First-principles data

Q: What does LAK on r²SCAN geometries give for a Ga atom (bonded to 4 O; 2.57 Å from the defect) at an O vacancy (charge +2; the missing O was bonded to 1 In and 2 Ga; nearest metals In at 2.1 Å, Ga at 2.6 Å, Ga at 2.7 Å, Zn at 3.2 Å and In at 3.3 Å) in amorphous In-Ga-Zn oxide (In:Ga:Zn = 2:1:1) (remark: such values missed their lab check; a learned potential made the glass; the sign means little, as η is near 1)?
A: The gallium-71 quadrupolar coupling C_Q is 18.2 MHz.

Task: estimate the DFT (r2SCAN) result for a Ga atom (bonded to 4 O; 3.03 Å from the defect) at an O vacancy (charge 0; the missing O was bonded to 1 Ga and 2 Zn; nearest metals Ga at 1.6 Å, Zn at 1.7 Å, Zn at 2.1 Å, Zn at 2.9 Å and Ga at 3.0 Å) in reduced-density amorphous InGaZnO4 (ρ = 5.24 g cm⁻³) (remark: such values missed their lab check; a learned potential made the glass; includes a lasting rearrangement of the glass; the sign means little, as η is near 1).
Answer: gallium-71 quadrupolar coupling C_Q 14.7 MHz and η (EFG) 0.90

Q: What does LAK on r²SCAN geometries give for a Ga atom (bonded to 4 O; 3.74 Å from the defect) at an O vacancy (charge +2; the missing O was bonded to 1 Ga and 3 Zn; nearest metals Zn at 2.1 Å, Zn at 2.2 Å, Zn at 2.3 Å, Ga at 2.4 Å and Zn at 3.5 Å) in amorphous Ga-Zn oxide (Ga:Zn = 1:5) (remark: such values missed their lab check; a learned potential made the glass; includes a lasting rearrangement of the glass)?
A: The gallium-71 quadrupolar coupling C_Q is 20.1 MHz.

Q: What does DFT (r2SCAN) give for a Ga atom (bonded to 4 O at 1.80 to 1.85 Å) (the lower in coupling of 2 such) in amorphous indium gallium zinc oxide with an atomic ratio of In:Ga:Zn = 1:2:1 (defect-free, quenched sample 3) (remark: such values missed their lab check; a learned potential made the glass)?
A: The gallium-71 quadrupolar coupling C_Q is -11.8 MHz and the η (EFG) is 0.26.

Task: estimate the HSE06 on r²SCAN geometries result for a Ga atom (with a share of the trapped electrons; neighbours O at 1.86, 1.89 and 1.97 Å; nearest metal Zn at 2.35 Å; 3.22 Å from the defect) at an O vacancy holding one H (charge -1; as H on metal; the missing O was bonded to 2 Ga and 1 Zn; nearest metals Zn at 1.6 Å, Ga at 1.8 Å, Zn at 3.0 Å, Ga at 3.2 Å and Zn at 3.3 Å) in amorphous Ga-Zn-O with Ga:Zn = 1:2 (remark: such values missed their lab check; a learned potential made the glass; metals trap two of the electrons, and in HSE06 such forms are almost never as stable as charge +1).
Answer: gallium-71 quadrupolar coupling C_Q 26.3 MHz and η (EFG) 0.68

Task: estimate the r²SCAN with semicore states result for a Ga atom (bonded to 4 O at 1.81 to 1.87 Å) in amorphous indium gallium zinc oxide with an atomic ratio of In:Ga:Zn = 1:3:6 (defect-free, quenched sample 4) (remark: such values missed their lab check; a learned potential made the glass).
Answer: gallium-71 quadrupolar coupling C_Q 7.0 MHz

Task: estimate the HSE06 on r²SCAN geometries result for a Ga atom (bonded to 5 O at 1.92 to 2.01 Å) in amorphous In-Ga-O with In:Ga = 1:1 (defect-free, quenched sample 1) (remark: such values missed their lab check; a learned potential made the glass).
Answer: gallium-71 quadrupolar coupling C_Q 11.6 MHz

Q: What does LAK on r²SCAN geometries give for a Ga atom (bonded to 5 O; 3.51 Å from the defect) at an O vacancy (charge +2; the missing O was bonded to 3 Ga; nearest metals Ga at 2.4 Å, Ga at 2.5 Å, Ga at 2.6 Å, Ga at 3.5 Å and Ga at 3.5 Å) in amorphous Ga2O3 (remark: such values missed their lab check; a learned potential made the glass; includes a lasting rearrangement of the glass)?
A: The gallium-71 quadrupolar coupling C_Q is 15.8 MHz.